Compound  System  Method  Remark  Result
amorphous gallium zinc oxide with an atomic Ga:Zn ratio of 1:1  H atom (neighbours Ga at 1.56 Å (which has 3 O); nearest O at 2.40 and 2.72 Å) at an O vacancy with one H 3.2 Å away (charge 0; as H on metal; the missing O was bonded to 2 Ga and 1 Zn; the metals nearest to the vacant site are Ga at 1.6 Å, Zn at 1.7 Å, Zn at 2.6 Å, Ga at 3.1 Å and Ga at 3.2 Å)  r2SCAN  a learned potential made the glass; this form is never the stable one in HSE06  Ns↑ − Ns↓ in the atom's PAW sphere 0.014 electrons
amorphous indium gallium oxide with an atomic In:Ga ratio of 1:5  O atom (neighbours Ga at 1.85 Å (which has 4 O), Ga at 1.95 Å (5 O), In at 2.13 Å (3 O); 2.87 Å from the defect) at an O vacancy (charge +1; the missing O was bonded to 1 In and 2 Ga; nearest metals In at 2.1 Å, Ga at 2.2 Å, Ga at 2.4 Å, Ga at 2.8 Å and Ga at 2.8 Å)  HSE06 on r2SCAN geometries  a learned potential made the glass; this form is never the stable one in HSE06  Ns↑ − Ns↓ in the atom's PAW sphere 0.013 electrons; p spin population ρp inside the atom's PAW sphere 0.067 electrons